Calculations on VZrHf$_2$O$_8$ in Cmmm with WC yield a density of states within about 0.4 eV of the Fermi energy of 0.292 states/eV per atom, a DOS spin polarization near E$_F$ of 97.72 % and a largest local magnetic moment (spin contribution) of 0.961 Bohr magnetons. Calculations on ordered W$_{0.5}$Mo$_{0.5}$N in P3m1 with DFT (PBE) yield a density of states within about 0.4 eV of the Fermi energy of 0.400 states/eV per atom. With rSCAN, we obtain for ordered Ba$_{0.75}$Sr$_{0.25}$Si$_2$ in Cmmm ((001)-plane biaxial strain: +1.6%) a density of states within about 0.4 eV of the Fermi energy of 0.486 states/eV per atom. With PBE+D3(BJ), we obtain for Mo$_3$TaSe$_8$ in P-6m2 ((0001)-plane biaxial strain: +1.6%) (remark: doubtful) a density of states within about 0.4 eV of the Fermi energy of 0.196 states/eV per atom. With r2SCAN meta-GGA, we obtain for Pb$_2$TaSc in Amm2 a density of states within about 0.4 eV of the Fermi energy of 0.646 states/eV per atom. Calculations on Sc4Mn7Al in P-3m1 with SCAN yield a density of states within about 0.4 eV of the Fermi energy of 1.031 states/eV per atom. Calculations on HfZrTa2Se8 in P2/m (+4.5% biaxial strain in the (001) plane) with rev-vdW-DF2 yield a density of states within about 0.4 eV of the Fermi energy of 0.506 states/eV per atom, an elastic strain energy of 39.19 meV per atom and an average in-plane stress (tensile positive) of 5.571 GPa. Calculations on Pb$_2$Li$_7$ in Cmmm (+1.5% strain applied along the [100] axis) with DFT (PBE) yield a density of states within about 0.4 eV of the Fermi energy of 0.215 states/eV per atom. With PBE+D4, we obtain for Ga$_2$In$_4$As$_3$Sb$_3$ in Amm2 (external pressure of 1.5 GPa) a density of states within about 0.4 eV of the Fermi energy of 0.314 states/eV per atom. Calculations on Al$_8$NiCuW$_2$ in P4/mmm with r2SCAN meta-GGA yield a density of states within about 0.4 eV of the Fermi energy of 0.175 states/eV per atom. With DFT-LDA, we obtain for Ti3WSi8 in Cm a density of states within about 0.4 eV of the Fermi energy of 0.424 states/eV per atom. Calculations on SnIn$_3$Au$_2$ in R3m with r2SCAN meta-GGA yield a density of states within about 0.4 eV of the Fermi energy of 0.323 states/eV per atom.